Calculated properties

formula & system & method & shortest adsorbate–surface C–Pd distance [Å] \\
\hline
CO on clean Pd(111) & coverage 0.95 × 10¹⁴ cm⁻², molecular state & rev-vdW-DF2 & 2.06 \\